Computed values

## amorphous InGaZnO<sub>4</sub> surface with OH at an areal density of 6.9 nm⁻², O atom (in C4H13N2OTi; bonded to H and Ti; donating an H bond to O) of the adsorbed product of the step O-Ti(NMe2)3* + H2O → O-Ti(NMe2)2(OH)* + HNMe2 (earlier: Ti(NMe2)4 binds at O-H and loses NMe2 as HNMe2), adsorbed at a surface density of 0.86 × 10¹⁴ per cm²
PBEsol ΔSCF on r2SCAN+rVV10 geometries results
remark: not checked against measurements; one small patch, and a learned potential made the glass; the surface is metastable, as it has a lower form; the product may have lower forms
O 1s XPS peak shift in binding energy, referenced to O with 2 bonded H neighbours in H<sub>2</sub>O vapour: -4.47 eV

## beta-trisilicon tetranitride, Ti-P pair (Ti<sub>Si</sub>–P<sub>Si</sub>), charge -2, spin 1/2, about C1 symmetry, nucleus: Si with 4 N at 1.67 to 1.77 Å, 2.96 Å from the atom with the most spin
PBEsol on HSE06 geometries results
atomic spin population (Voronoi partitioning): 0.006 electrons

## p(2×2) buckled-dimer reconstruction of clean Si(100), band of the antisymmetric C-H stretch of CH3 bonded to Si (6 modes per cell) at the reacting site after the step SiMe3(NMe2) → SiMe3* + NMe2*, in-plane cell area of 1.2 nm²
PBEsol results
remark: not checked against measurements; the product may have lower forms
infrared intensity per cell for polarization perpendicular to the surface: 6.7 km/mol

## thermal ALD of NiAl on Al-terminated NiAl(100) from Ni(dmap)2, then AlH(CH3)2, doses: 10 Pa for 2 s then 100 Pa for 10 s, with 5 s purges, dmap: 1-dimethylamino-2-propoxide
a mean-field microkinetic model on RPBE//rev-vdW-DF2 (worse than guessing on published processes) results
remark: this model missed its lab check; growth from the precursor alone may be false; the precursor already loosens a ligand as it lands; the model has no sink for the precursor's carbon, so any that stays limits growth; saturation is unsure, as dense layers rebuild the surface; self-limited growth, off the film's composition; the amount may depend on the film's assumed reach
net growth per cycle of aluminum at a deposition temperature of 100 °C: 40 atoms/nm²
net growth per cycle of nickel at a deposition temperature of 100 °C: 20 atoms/nm²